With PET-OMat-S+D3(BJ) (machine-learned potential), we obtain for a neutral Cd(Mg) center in ordered Mg0.4Cd0.2Zn0.4O [R-3m] (vs. pure elements, 40 atoms/cell) a formation energy of 4.1 eV.
Calculations on a neutral Ta(i) center in tantalum niobium tungsten carbide (Ta3NbW2C3) [P3m1] (vs. pure elements, 36 atoms/cell) with MS-PBEl (remark: doubtful: it includes the strain energy of another functional's geometry) yield a formation energy of 8.5 eV.
Calculations on a neutral O(i) center in titanium tantalum carbide (TiTa5C3) [R3] (vs. pure elements, 36 atoms/cell) with MACE-MPA-0 (machine-learned potential) yield a formation energy of -2.6 eV.
With r2SCAN, we obtain for a neutral Cd(Te) center in hexagonal CdTe (Te-rich limit, 36-atom supercell) (remark: doubtful) a formation energy of 4.6 eV.
With PBEsol, we obtain for a neutral Sc vacancy in Sc3Ru2IrAl3 [P-62m] (27-atom cell, from the pure elements) a formation energy of 3.7 eV.
With PBEsol, we obtain for a neutral V(Cr) center in intermetallic CrNi3 [P6_3/mmc] (Ni-rich limit, 24-atom supercell) a formation energy of 1.4 eV.
Calculations on a neutral Si-on-Al antisite in YAlSi [P31m] (54-atom cell, from the pure elements) with r2SCAN yield a formation energy of 0.7 eV.
With r²SCAN+D3(BJ), we obtain for a neutral Se(Ga) center in ordered In0.75Ga0.25Te0.25Se0.75 [Pmn2_1] (vs. pure elements, 32 atoms/cell) a formation energy of 2.0 eV.
Calculations on a neutral Te-on-Hg antisite (next to 2 Se and 2 Te) in Hg2Zn4SeTe5 [Cm] (36-atom cell, from the pure elements) with PET-OMAD-S (machine-learned potential) yield a formation energy of 1.7 eV.
With r²SCAN-L, we obtain for a neutral V(Al) center (site 2 of 2) in intermetallic NbPt12Al3 [P4/mmm] (vs. pure elements, 32 atoms/cell) (remark: doubtful: it includes the strain energy of another functional's geometry) a formation energy of 2.9 eV.
With r2SCAN, we obtain for a neutral Se(Rh) center in sodium rhodium selenide (NaRhSe2) [R-3m] (vs. pure elements, 28 atoms/cell) a formation energy of 2.7 eV.
With MACE-MPA-0+D3(BJ) (machine-learned potential), we obtain for a neutral O interstitial in Cd5ZnS2Te4 [P1] (24-atom cell, from the pure elements) a formation energy of -0.7 eV.
With OFR2, we obtain for a neutral Si(V) center in vanadium nickel silicide (VNi2Si3) [P-4m2] (vs. pure elements, 24 atoms/cell) (remark: doubtful: it includes the strain energy of another functional's geometry) a formation energy of 0.1 eV.
Calculations on a neutral O(i) center in lithium strontium silver oxide (LiSr2AgO4) [P4/mmm] (vs. pure elements, 32 atoms/cell) with HSE06 (remark: doubtful: it includes the strain energy of another functional's geometry) yield a formation energy of 0.9 eV.
With r2SCAN, we obtain for a neutral V(Al) center (next to 6 Al, 3 Cr and 3 Ti) in titanium chromium aluminum carbide (Ti3CrAl2C2) [P3m1] (vs. pure elements, 32 atoms/cell) (remark: doubtful: it includes the strain energy of another functional's geometry) a formation energy of 2.4 eV.
Calculations on a neutral Sr(Bi) center in strontium gold bismuth selenide (SrAuBiSe3) [P2_1/m] (vs. pure elements, 24 atoms/cell) with HSE06 (remark: doubtful: it includes the strain energy of another functional's geometry) yield a formation energy of -3.0 eV.
With HSE06, we obtain for a neutral As(Sb) center in ordered InAs0.75Sb0.25 [I-42m] (vs. pure elements, 32 atoms/cell) (remark: doubtful: it includes the strain energy of another functional's geometry) a formation energy of -0.3 eV.
With r²SCAN+SOC, we obtain for a neutral Ar interstitial in Ba2Mg4Sn3Sb [P-4m2] (30-atom cell, from the pure elements) (remark: doubtful: it includes the strain energy of another functional's geometry) a formation energy of 3.8 eV.
Calculations on a neutral H(i) center in intermetallic Nb14MoIn [P4/mmm] (vs. pure elements, 32 atoms/cell) with r2SCAN yield a formation energy of -0.5 eV.
Calculations on a neutral Sb vacancy (site 4 of 4) in Al6NAsSb4 [C2] (36-atom cell, from the pure elements) with PBEsol yield a formation energy of 2.0 eV.
With r2SCAN, we obtain for a neutral Ga-on-P antisite (site 1 of 3) in In3Ga2P5 [Imm2] (30-atom cell, from the pure elements) a formation energy of 2.6 eV.
Calculations on a neutral Pd-on-Zn antisite in MgPd2Zn [P4/mmm] (32-atom cell, from the pure elements) with PBEsol yield a formation energy of 0.8 eV.
Calculations on a neutral N(Ge) center in Ge3 N1 Ti5 [P6_3/mcm] (vs. pure elements, 36 atoms/cell) with r2SCAN yield a formation energy of 1.3 eV.
With r2SCAN, we obtain for a neutral Si vacancy (site 1 of 2) in NbWSi2C4 [P3m1] (32-atom cell, from the pure elements) a formation energy of 6.0 eV.